BaAlSb2O8 in P-3m1
functional: PBEsol
remark: without LO-TO splitting
highest Γ-point phonon frequency: 848 cm⁻¹

NbCsOBrCl₃ in P1
functional: r2SCAN
remark: without LO-TO splitting
highest Γ-point phonon frequency: 786 cm⁻¹

AlIn₂BAs₄ in Amm2
functional: LDA
remark: without LO-TO splitting
highest Γ-point phonon frequency: 536 cm⁻¹

AlNiFeTi in F-43m, under biaxial strain of +3% in the (001) plane
functional: EAM (force field)
remark: without LO-TO splitting
highest Γ-point phonon frequency: 282 cm⁻¹

Bi₂Ca₃Ba₃SbH₃ in R32, at p = 8 GPa
functional: HSE03
remark: without LO-TO splitting
highest Γ-point phonon frequency: 1168 cm⁻¹

SnSiGe₂ in Pm, uniaxial strain ε = +2% along [010]
functional: r2SCAN
remark: without LO-TO splitting
highest Γ-point phonon frequency: 381 cm⁻¹

AlBAs₂ in P-4m2
functional: PBEsol
remark: without LO-TO splitting
highest Γ-point phonon frequency: 621 cm⁻¹

AlGaB₂P₄ in Cm
functional: r2SCAN
remark: without LO-TO splitting
highest Γ-point phonon frequency: 710 cm⁻¹